DFT results

formula  case  method  remark  relative energy of the final state (zero: separated neutral dangling bond and H2O gas molecule) [eV]
a Si dangling bond (backed by three Si) near the interface of SiO2 on Si(001) (model 3)  0.8 Å into the Si from interface 2, total charge 0, reaction: Si• + H2O → Si-OH + H  HISS  one path at one site in one model; the bonds that change differ from those named; the released atom ends up bonded, not free; the products have a lower arrangement; not checked against measurements  0.11
Ge3≡Ge• dangling bond near the GeO2/Ge(001) interface  0.9 Å into the Ge from interface 1, total charge 0, reaction: Ge• + H2O → Ge-OH + H  HSE  one path at one site in one model; the bonds that change differ from those named; the released atom ends up bonded, not free; an end point may not be fully relaxed; may include a change elsewhere in the stack; the path dips below its end; not checked against measurements  1.37
C_2O≡Si• near the interface of SiO2 on 3C-SiC(001)  0.8 Å into the 3C-SiC from interface 1, total charge 0, reaction: Si• + H2O → Si-OH + H  r2SCAN+rVV10  one path at one site in one model; the bonds that change differ from those named; the products have a lower arrangement; not checked against measurements  1.14